Simulation summary

Calculations on PdSi2 (Pnnm) with MACE-MPA-0 (machine-learned potential) yield a min. optical phonon freq. at Γ (imag. as negative) of 73.19 cm^-1.